{"compound": "Ir2B3", "space_group": "P63/mmc", "system": "(10-10) surface, 5.4 Å film", "method": "vdW-DF2", "remark": "doubtful: it includes the strain energy of another functional's geometry", "surface energy σ [J/m²]": 1.2}
{"compound": "(0001) Au2AgZn4 surface", "space_group": "R-3m", "system": "20.7 Å thin film", "method": "DFT (PBEsol)", "surface energy σ [J/m²]": 1.0}
{"compound": "(100) TiIn2 surface", "space_group": "Cmmm", "system": "4.2 Å thin film", "method": "SevenNet-0 (machine-learned potential)", "surface energy σ [J/m²]": 0.8}
{"compound": "(010) Bi3SbTe6 surface", "space_group": "P21/m", "system": "4.3 Å thin film", "method": "DFT (PBEsol)", "surface energy σ [J/m²]": 0.3}
{"compound": "(10-10) Hf3Rh2NiGa3 surface", "space_group": "P-62m", "system": "6.1 Å thin film", "method": "r²SCAN+rVV10", "surface energy σ [J/m²]": 2.5}
{"compound": "(111) cubic ceria surface", "system": "9.3 Å thin film", "lab value": "CeO2 (Fm-3m): mean surface energy 0.86 J/m² (surface enthalpy, hydrated surface, averaged over facets, calorimetry on nanoparticles)", "method": "hybrid DFT (HSE06)", "surface energy σ [J/m²]": 0.8}
{"compound": "(10-10) MgSc4PtCu2 surface", "space_group": "R-3m", "system": "5.4 Å thin film", "method": "PET-OMat-S (machine-learned potential)", "surface energy σ [J/m²]": 1.2}
{"compound": "(001) Pt2Pd5 surface", "space_group": "C2/m", "system": "6.1 Å thin film", "method": "DFT (r2SCAN)", "surface energy σ [J/m²]": 1.8}
{"compound": "(100) thallium gallium diselenide surface", "space_group": "I4/mcm", "system": "4.0 Å thin film", "method": "DFT (r2SCAN)", "surface energy σ [J/m²]": 0.3}
{"compound": "(110) V2WRh surface", "space_group": "P4/mmm", "system": "4.3 Å thin film", "method": "DFT (LDA)", "remark": "doubtful: it includes the strain energy of another functional's geometry", "surface energy σ [J/m²]": 3.0}
{"compound": "Sc4IrBi2", "space_group": "I4/mcm", "system": "(100) surface, 11.0 Å film", "method": "SOGGA", "remark": "doubtful: it includes the strain energy of another functional's geometry", "surface energy σ [J/m²]": 1.3}
{"compound": "Ti2Al", "space_group": "Pnma", "system": "(001) surface, 12.6 Å film", "method": "PET-OMat-S (machine-learned potential)", "surface energy σ [J/m²]": 1.9}